First-principles data

crystal; system; functional; remark; change in ionisation energy from the bare film (from the bulk band edge, mean of both faces) [eV]
free-standing TiO2 in the rutile structure (P42/mnm, (001) slab, thickness = 10 cation layers); double-sided adsorption, 8 H2O per side per (2×2) cell of 84 Å²; one-shot HSE06 on r2SCAN+rVV10 orbitals and geometries; "not checked against measurements; sensitive to the arrangement of H"; 0.13
antipolar o-Hf0.5Zr0.5O2 (001) film (Pbca, freestanding, 6 cation layers thick); indices based on a 10.0 × 5.2 × 5.1 Å unit cell, layered Hf/Zr ordering, 5 adsorbed H2O per face, 53 Å² surface cell; one-shot HSE06 on r2SCAN+rVV10 orbitals and geometries; "not checked against measurements; some molecules are loosely bound and turn easily; sensitive to the arrangement of H"; -0.78
a free-standing (101) film of 5 cation layers cut from tetragonal (P42/nmc) HfO2; indexed on a 3.6 × 3.6 × 5.2 Å cell, with 1 HCl taken up on each face per 45 Å² cell; one-shot HSE06 on r2SCAN+rVV10 orbitals and geometries; "not checked against measurements; sensitive to the arrangement of H"; 0.46
a free-standing (110) film of 8 cation layers cut from monoclinic (P21/c) ZrO2; with 1 HF taken up on each face per 39 Å² cell; one-shot HSE06 on r2SCAN+rVV10 orbitals and geometries; "not checked against measurements; sensitive to the arrangement of H"; 1.57